DFT results

| compound | space group | case | theory | remark | density of states within about 0.4 eV of the Fermi energy [states/eV per atom] |
|---|---|---|---|---|---|
| La4Sb3 | I-43d | - | DFT (PBEsol) | - | 0.906 |
| orthorhombic TaNb3Co12 | Pmm2 | uniaxial strain ∥ [010]: -3.6%, transverse dimensions constant | DFT (PBE) | - | 1.008 |
| W2Ti2S7Se | Pm | - | rev-vdW-DF2 | - | 0.513 |
| rock salt hafnium nitride | - | - | revPBE | - | 0.287 |
| hexagonal Ru5Si3 | P6_3/mcm | - | r2SCAN meta-GGA | - | 0.686 |
| Nb2WSnSe8 | Imm2 | - | DFT-LDA | doubtful | 0.586 |
| monoclinic CSi2 | Cm | - | DFT (PBE) | - | 0.149 |
| monoclinic WHf3O8 | P2/m | - | DFT (PBEsol) | - | 0.404 |